Simulation summary

[r²SCAN] SnIr2Ca2 (space group C2/c): mean Bader basin volume (Ca) = 13.9 Å³, mean Bader basin volume (Ir) = 29.5 Å³, mean Bader basin volume (Sn) = 25.2 Å³
[r²SCAN] IrCo8S8 (space group Fm-3m): mean Bader basin volume (Co) = 10.5 Å³, mean Bader basin volume (Ir) = 16.2 Å³, mean Bader basin volume (S) = 17.0 Å³
[r²SCAN+rVV10] Sr2OSe (space group P2_1/c): mean Bader basin volume (Sr) = 18.6 Å³, mean Bader basin volume (O) = 18.5 Å³, mean Bader basin volume (Se) = 41.3 Å³
[r²SCAN] Mg2Ir3Sn (space group Cmmm): mean Bader basin volume (Mg) = 4.9 Å³, mean Bader basin volume (Ir) = 23.0 Å³, mean Bader basin volume (Sn) = 13.7 Å³